First-principles data

formula	case	method	remark	result
Ge-O bond breaking by H2O2(aq), without O-O scission, in GeO2 modeled as a Ge(OH)3-OGeH3 cluster	3 additional explicit water molecules, 1 M etchant, associative mechanism	ωB97M-V/C-PCM//B3LYP-D4	this method missed its lab check; the change with temperature is unreliable	log10(k_Eyring/s⁻¹) per bond at 80 °C with 1 mol/L etchant 3.3
splitting by HF2⁻ dissolved in water of the Si-Si bond between adjacent SiH2 units of the ring SiH2(SiH2)3 (a cluster standing in for amorphous silicon)	3 additional explicit water molecules, 1 M etchant, associative mechanism	DLPNO-CCSD(T)/CBS//B3LYP-D4 plus ωB97M-V/SMD solvation	this method missed its lab check; the change with temperature is unreliable	log10(k_Eyring/s⁻¹) per bond at 80 °C with 1 mol/L etchant 2.1
aqueous Si(OSiH3)2F-OSiH3 + H3PO4 + H3O⁺ reaction (Si–O cleavage, SiO2 cluster model)	3 additional explicit water molecules, 1 M preassociated etchant, associative pathway	ωB97M-V/C-PCM//B3LYP-D4	this method missed its lab check; the change with temperature is unreliable	log10 of the pseudo-first-order Eyring rate constant per bond in s⁻¹ at 80 °C and 1 mol/L preassociated etchant 1.1; log10 of the pseudo-first-order Eyring rate constant per bond in s⁻¹ at 160 °C and 1 mol/L preassociated etchant 1.3
the aqueous cleavage of the Hf-O bond of Hf(OH)3-OHf(OH)3 (a cluster model of HfO2) by OH⁻	no further explicit waters, etchant at 1 mol/L, hydrolysis	ωB97M-V/C-PCM//B3LYP-D4	this method missed its lab check; the change with temperature is unreliable; the metal has fewer neighbors than in many solids, so may react far more easily than its film; the metal may hold too few waters; with so few waters the separated reactants lie too high, so the etchant seems too reactive; ωB97M-V's barriers on metals are below measured ones; forms with a further bridge, which can be much lower, were left out	log10(k_Eyring/s⁻¹) per bond at 80 °C with 1 mol/L etchant -5.4
aqueous-phase rupture of the Al–N linkage in Al(OH)2(H2O)-NHAl(OH)2(H2O), a cluster mimicking AlN, by a pair of HF molecules	explicit solvation by 3 extra waters, 1 molar etchant in preassociated form, bond from metal to entering group formed first	PBE0-D3(BJ)/SMD//B3LYP-D4	this method missed its lab check; the change with temperature is unreliable; rough, as its top isn't a saddle; the metal has fewer neighbors than in many solids, so may react far more easily than its film; the metal may hold too few waters; ωB97M-V's barriers on metals are below measured ones; forms with a further bridge, which can be much lower, were left out	log10 of the pseudo-first-order Eyring rate constant per bond in s⁻¹ at 80 °C and 1 mol/L preassociated etchant 5.0
aqueous cleavage of the B-O bond of [B(OH)3-OSiH3]⁻ (a cluster model of borosilicate glass) by acid hydrolysis with H3O⁺	3 extra explicit H2O, [etchant] = 1 M, dissociative mechanism	ωB97M-V/C-PCM//B3LYP-D4	this method missed its lab check; the change with temperature is unreliable	log10(k_Eyring/s⁻¹) per bond at 80 °C with 1 mol/L etchant 7.4; log10(k_Eyring/s⁻¹) per bond at 160 °C with 1 mol/L etchant 8.4
aqueous reaction between HF and GeF3-H that breaks the Ge–H bond	3 additional explicit water molecules, 1 M etchant, associative mechanism	r2SCAN-D4/SMD//B3LYP-D4	this method missed its lab check; the change with temperature is unreliable; ωB97M-V's barriers for Ge and SiGe are far above those from measured etch rates	log10(k_Eyring/s⁻¹) per bond at 80 °C with 1 mol/L etchant 2.5
hydrolysis of the Si–C bond in Si(OH)3-CH2SiH3 (a cluster model of SiC or SiCO) by water in aqueous solution	associative reaction in pure water with 3 more waters included explicitly	PBE0-D3(BJ)/SMD//B3LYP-D4	this method missed its lab check; the change with temperature is unreliable	log₁₀(k_TST/s⁻¹) per bond (pure H₂O, 80 °C) -14.6; log₁₀(k_TST/s⁻¹) per bond (pure H₂O, 160 °C) -11.2
aqueous-phase Si–H bond scission by NH3 in the native silicon oxide model cluster Si(OSiH3)3-H	3 additional explicit water molecules, 1 M etchant, associative mechanism	r2SCAN-D4/SMD//B3LYP-D4	this method missed its lab check; the change with temperature is unreliable	log10(k_Eyring/s⁻¹) per bond at 80 °C with 1 mol/L etchant -5.5
aqueous oxidation of the Si-Si bond of Si(OSiH3)(SiH3)2-SiH3 (a cluster model of silicon under its native oxide) by HO2⁻	3 additional explicit water molecules, 1 M etchant, stepwise oxidation	PBE0-D3(BJ)/SMD//B3LYP-D4	this method missed its lab check; the change with temperature is unreliable; rough, as its top isn't a saddle	log10(k_Eyring/s⁻¹) per bond at 80 °C with 1 mol/L etchant 7.3
scission of the Si-N bond of Si(NH2)2(OH)-NHSiH3 (a Si3N4 model cluster) by H2F3⁻ in aqueous solution	3 additional explicit water molecules, 1 M etchant, associative mechanism	ωB97M-V/C-PCM//B3LYP-D4	this method missed its lab check; the change with temperature is unreliable; probably overstates the barrier, as another protonated group would leave first; ωB97M-V's Si-N barriers are far below those from measured etch rates	log10(k_Eyring/s⁻¹) per bond at 80 °C with 1 mol/L etchant 4.9
rupture of the silicon–oxygen bond of the low-k organosilicate model compound Si(CH3)2(OH)-OH by the HF2⁻ anion in an aqueous medium	3 additional explicit water molecules, 1 M etchant, associative mechanism	DLPNO-CCSD(T)/CBS//B3LYP-D4 plus ωB97M-V/SMD solvation	this method missed its lab check; the change with temperature is unreliable	log10(k_Eyring/s⁻¹) per bond at 80 °C with 1 mol/L etchant 1.9
the aqueous cleavage of the Si-O bond of Si(OSiH3)(CH3)2-OSiH3 (a cluster model of a low-k organosilicate) by F⁻	3 further explicit waters, etchant at 1 mol/L, direct path with no adduct	r2SCAN-D4/SMD//B3LYP-D4	this method missed its lab check; the change with temperature is unreliable; a lower path may exist	log10(k_Eyring/s⁻¹) per bond at 80 °C with 1 mol/L etchant -5.8
Si-Si bond oxidation by peracetic acid in water (Si cluster model SiH2(OH)-SiH2F)	3 additional explicit water molecules, 1 M etchant, stepwise oxidation	PBE0-D3(BJ)/SMD//B3LYP-D4	this method missed its lab check; the change with temperature is unreliable	log10(k_Eyring/s⁻¹) per bond at 80 °C with 1 mol/L etchant 3.6
aqueous cleavage of the Si-O bond of Si(OH)3-OSiH3 (a cluster model of SiO2) by water (helped by NH4⁺)	3 additional explicit water molecules, 1 M etchant, associative mechanism	PBE0-D3(BJ)/SMD//B3LYP-D4	this method missed its lab check; the change with temperature is unreliable	log10(k_Eyring/s⁻¹) per bond at 80 °C with 1 mol/L etchant -1.1
cleavage of the In–N bond by aqueous OH⁻ in the InCl2(H2O)-NH2 cluster model of InN	3 extra explicit H2O, [etchant] = 1 M, hydrolysis pathway	r2SCAN-D4/SMD//B3LYP-D4	this method missed its lab check; the change with temperature is unreliable; the metal has fewer neighbors than in many solids, so may react far more easily than its film; the metal may hold too few waters; ωB97M-V's barriers on metals are below measured ones	log10(k_Eyring/s⁻¹) per bond at 80 °C with 1 mol/L etchant 6.6
attack of aqueous HF2⁻, accompanied by NH4⁺, that breaks the Ge–Ge bond of the Ge cluster model Ge(GeH3)(OH)2-GeH3	direct mechanism with no adduct intermediate, 3 additional explicit waters, preformed etchant complex at 1 mol/L	LC-ωPBE-D3(BJ)/SMD//B3LYP-D4	this method missed its lab check; the change with temperature is unreliable; ωB97M-V's barriers for Ge and SiGe are far above those from measured etch rates	log10 of the pseudo-first-order Eyring rate constant per bond in s⁻¹ at 80 °C and 1 mol/L preassociated etchant -10.3
Si-N bond breaking in silicon nitride (modeled by the cluster Si(NHSiH3)3-NH2) by an aqueous HF/HOAc etchant	3 additional explicit water molecules, 1 M preassociated etchant, associative pathway	r2SCAN-D4/SMD//B3LYP-D4	this method missed its lab check; the change with temperature is unreliable; ωB97M-V's Si-N barriers are far below those from measured etch rates	log10 of the pseudo-first-order Eyring rate constant per bond in s⁻¹ at 80 °C and 1 mol/L preassociated etchant 8.6
Si–Si bond rupture in aqueous medium with F⁻ as the etching species (silicon represented by the cluster Si(OH)3–SiH3)	3 additional explicit water molecules, 1 M etchant, associative mechanism	ωB97M-V/C-PCM//B3LYP-D4	this method missed its lab check; the change with temperature is unreliable	log10(k_Eyring/s⁻¹) per bond at 80 °C with 1 mol/L etchant 5.4
water-induced Si–O bond scission in aqueous Si(OH)3-OSiH3 (a molecular model of SiO2)	associative reaction in pure water with 2 more waters included explicitly	LC-ωPBE-D3(BJ)/SMD//B3LYP-D4	this method missed its lab check; the change with temperature is unreliable	log₁₀(k_TST/s⁻¹) per bond (pure H₂O, 80 °C) -2.7; log₁₀(k_TST/s⁻¹) per bond (pure H₂O, 160 °C) -1.8
the aqueous oxidation of the Si-Si bond of SiH2(SiH3)-SiH3 (a cluster model of silicon) by H2O2 with NH3	3 further explicit waters, etchant at 1 mol/L, its parts already together, multistep oxidation	PBE0-D3(BJ)/SMD//B3LYP-D4	this method missed its lab check; the change with temperature is unreliable	log10 of the pseudo-first-order Eyring rate constant per bond in s⁻¹ at 80 °C and 1 mol/L preassociated etchant -0.3
Si–H bond oxidation in SiH2F-H by aqueous peracetic acid (PAA)	3 additional explicit water molecules, 1 M etchant, stepwise oxidation	DLPNO-CCSD(T)/CBS//B3LYP-D4 plus ωB97M-V/SMD solvation	this method missed its lab check; the change with temperature is unreliable	log10(k_Eyring/s⁻¹) per bond at 80 °C with 1 mol/L etchant -1.8
aqueous cleavage of the Si-O bond of Si(OH)2-O in the ring Si(OH)2O(Si(OH)2O)2 (a cluster model of strained SiO2) by HF	3 additional explicit water molecules, 1 M etchant, associative mechanism	r2SCAN-D4/SMD//B3LYP-D4	this method missed its lab check; the change with temperature is unreliable	log10(k_Eyring/s⁻¹) per bond at 80 °C with 1 mol/L etchant 5.4
the aqueous cleavage of the Ge-O bond of Ge(OH)3-OSi(OH)3 (a cluster model of SiGe's oxide) by acid hydrolysis with H3O⁺	3 further explicit waters, etchant at 1 mol/L, associative path	PBE0-D3(BJ)/SMD//B3LYP-D4	this method missed its lab check; the change with temperature is unreliable; probably too high, as the hydronium must stay beside the bond	log10(k_Eyring/s⁻¹) per bond at 80 °C with 1 mol/L etchant 1.7; log10(k_Eyring/s⁻¹) per bond at 160 °C with 1 mol/L etchant 1.6